Within PBEsol ΔSCF on r2SCAN geometries, antisite As on the Ga sublattice next to a N-for-As substitution in GaAs (charge 0, atom: N with 3 Ga at 1.92 to 1.93 Å, part of the defect) (remark: such values missed their lab check; one k-point can split like atoms by about 0.3 eV) is found to have a core-level N 1s binding-energy shift (relative to N on As's site at charge 0) of -1.24 eV.
C on O's site next to N on O's site in HfZrO4 (space group Pc) (polar orthorhombic phase, Hf and Zr in alternate (001) planes, charge +3, on the O site with 2 Hf at 2.04 to 2.13 Å and 1 Zr at 2.17 Å and the O site with 2 Hf at 2.13 to 2.25 Å and 2 Zr at 2.13 to 2.26 Å, atom: N with 1 C at 1.31 Å, 2 Hf at 2.22 to 2.45 Å and 2 Zr at 2.27 to 2.64 Å, part of the defect) was studied in PBEsol ΔSCF on r2SCAN geometries (remark: such values missed their lab check), where its core-level N 1s binding-energy shift (relative to N on O's site at charge -1) equals 3.11 eV.